Computed values

1. InCuSr₂O₃S [P4/nmm], (001)-plane biaxial strain: +0.8%: HSE06 (remark: without LO-TO splitting) highest optical phonon frequency at Γ 626 cm^-1
2. AgPt [P4/nmm], 4 + 4 superlattice: HSE06 density of electronic states g(E) within roughly 0.4 eV on either side of the Fermi level 0.578 states/eV per atom
3. MnPbCs₂Br₆ [P3̄m1]: r²SCAN ΔEf -1.65 eV per atom
4. GaAlCaTe₄ [Ama2]: GW (G0W0@r2SCAN) calculated band gap 1.81 eV
5. L12 ZrRh3 [Pm-3m], +1.2% biaxial strain in the (111) plane: PBEsol+DMFT largest lasting magnetic moment of any d shell in the paramagnetic regime 0.072 Bohr magnetons, maximum instantaneous local moment of a d shell 1.252 Bohr magnetons, quasiparticle mass enhancement 1.120
6. YAgO₂ [P6₃/mmc]: SevenNet-0 (machine-learned potential) mean atomic volume 14.8 Å³ per atom
7. WCu₂Br₆ [R3̄]: HSE06 (remark: doubtful: it includes the strain energy of another functional's geometry) ΔEf -0.53 eV per atom
8. Ni₄PtMn [Cmmm], -1.5% uniaxial deformation along [100]: HSE12s density of electronic states g(E) within roughly 0.2 eV on either side of the Fermi level 0.235 states/eV per atom, spin polarization P close to the Fermi level -27.31 %, maximum spin magnetic moment on a single atom 4.453 Bohr magnetons, E_strain 0.740 meV atom⁻¹, tension-positive uniaxial stress -1.056 GPa
9. InGaAl3N5 [Imm2]: PET-OMat-S (machine-learned potential) (remark: without LO-TO splitting) highest optical phonon frequency at Γ 767 cm^-1
10. GaSc₃LuN₅ [R3m]: r2SCAN-L calculated smallest direct gap 1.416 eV
11. CsBrF₂ [R3̄m], (0001)-plane biaxial strain: +1.5%: PBEsol lowest zone-centre optic mode frequency (negative when imaginary) 55.98 cm^-1, orientationally averaged electronic relative permittivity εr,∞ 2.719, n∞ (orientational average) 1.649, birefringence (ne − no) 0.232
12. HgMg₂S₃ [Cc]: r²SCAN ΔEf -1.18 eV per atom
13. Au₂Nb₂Ta₃Hf [I4mm]: PBEsol+DMFT largest lasting magnetic moment of any d shell in the paramagnetic regime 0.089 Bohr magnetons, maximum instantaneous local moment of a d shell 1.701 Bohr magnetons, quasiparticle mass enhancement 1.023
14. vanadyl phosphate [P4/nmm]: MN12-SX calculated band gap 3.34 eV
15. ZnPt₂Au [P4/mmm]: optB88-vdW calculated band gap 0.00 eV
16. dihafnium sulfide [P6₃/mmc]: r²SCAN elastic stiffness c44 106.5 GPa, Poisson's ratio νH in the Hill approximation 0.253, longitudinal wave velocity of the polycrystalline aggregate 4.782 km/s, aggregate shear-wave velocity VS 2.749 km/s, Debye temperature ΘD from the average sound velocity 339.2 K
17. Sn₄Cu₃ [C2/m]: HSE12 calculated band gap 0.00 eV
18. AlWCo₂ [P4/mmm]: RPA@r2SCAN ΔEf -0.18 eV per atom
19. MgCd2HgSe4 [I-42m], -2.4% biaxial strain in the (001) plane: DD-r2SCANH calculated band gap 1.90 eV
20. Al₃In₄NP₆ [R3m], in the unit cell of Ga₄Al₃NP₆: HISS calculated smallest direct gap 0.949 eV
21. Zr₂In₂Ag₂TeSe₅ [Pm]: PET-MAD-S 1.6 (machine-learned potential) ΔEf -0.85 eV per atom
22. Cu₂Nb₂Sr [I4/mmm]: vdW-DF3-opt2 mean atomic volume 19.6 Å³ per atom
23. CoCu2 [P-62m]: r²SCAN density of electronic states g(E) within roughly 0.2 eV on either side of the Fermi level 1.230 states/eV per atom, spin polarization P close to the Fermi level -73.49 %, maximum spin magnetic moment on a single atom 1.829 Bohr magnetons
24. CsNaZn2Sb2 [P-3m1]: SevenNet-l3i5 (machine-learned potential) lowest zone-centre optic mode frequency (negative when imaginary) 33.63 cm^-1